DFT results

- ZrAs₂O₅ [C2/c]: r²SCAN+rVV10 density ρ 4.98 g/cm³, energy relative to competing phases 109 meV atom⁻¹, crystal binding energy relative to isolated atoms 5.42 eV atom⁻¹
- Ga₂Fe₄MoHf [P4/mmm]: DFT (r2SCAN) density ρ 9.72 g/cm³, energy relative to competing phases 149 meV atom⁻¹, crystal binding energy relative to isolated atoms 4.63 eV atom⁻¹, density of states at the Fermi level 0.45 per eV per atom
- ZnTa2N4 [Fd-3m]: DFT (r2SCAN) density ρ 9.66 g/cm³, crystal binding energy relative to isolated atoms 6.21 eV atom⁻¹
- CoAgCaF₆ [C2]: r²SCAN+U density ρ 4.11 g/cm³, energy relative to competing phases 48 meV atom⁻¹
- In₂W₃Ti₅ [Cmmm]: DFT (r2SCAN) density ρ 9.91 g/cm³, energy relative to competing phases 39 meV atom⁻¹, crystal binding energy relative to isolated atoms 5.36 eV atom⁻¹, density of states at the Fermi level 0.67 per eV per atom
- AgSc₃ [Imma]: DFT (r2SCAN) density ρ 4.53 g/cm³, crystal binding energy relative to isolated atoms 3.86 eV atom⁻¹, density of states at the Fermi level 0.349 per eV per atom
- B2 nickel monoaluminide [Pm3̄m]: DFT (r2SCAN) density ρ 6.06 g/cm³, energy relative to competing phases -57 meV atom⁻¹, crystal binding energy relative to isolated atoms 4.80 eV atom⁻¹, density of states at the Fermi level 0.39 per eV per atom [observed: density 5.9 g/cm³ (B2, approximate)]
- K2Fe2Cl7 [Imma]: r²SCAN+U+rVV10 density ρ 2.60 g/cm³, energy relative to competing phases 48 meV atom⁻¹
- V3As2O9 [P4bm]: r²SCAN+U density ρ 4.04 g/cm³, energy relative to competing phases 23 meV atom⁻¹
- Ca4Cu2Fe2O9 [Pmc21]: r²SCAN+U density ρ 4.46 g/cm³, energy relative to competing phases 43 meV atom⁻¹
- WTi₅ [C2/m]: DFT-LDA density ρ 7.47 g/cm³, energy relative to competing phases 62 meV atom⁻¹, density of states at the Fermi level 1.43 per eV per atom
- CuFeSi2N4 [Pc]: r²SCAN+rVV10 density ρ 4.75 g/cm³, energy relative to competing phases 93 meV atom⁻¹, crystal binding energy relative to isolated atoms 5.47 eV atom⁻¹